At the r²SCAN+D3(BJ) level, rhombohedral PtNa2I6 [No. 148] shows an average volume per atom of 34.9 A^3/atom.
At the PET-OMAD-S (machine-learned potential) level, cubic ordered Mg0.25Zn0.75O [No. 215] shows an average volume per atom of 11.8 A^3/atom.